tetragonal VNiPt6 (space group #123) was studied in DFT-r2SCAN, where its product of resistivity and electron mean free path along the least favourable axis equals 14.6 ×10⁻¹⁶ Ω m². Within r²SCAN+rVV10, rhombohedral CmH2Br (space group #166) is found to have an electron effective mass mn* (density of states) of 10 m₀, a NC (300 K) of 7.9e+20 cm⁻³, an E(next same-spin CB) − E(lowest CB) of 0.01 eV, a hole mass of 0.59 m₀, a mh* (DOS) of 1.2 m₀ and a valence band effective density of states Nv at 300 K of 3.4e+19 cm⁻³.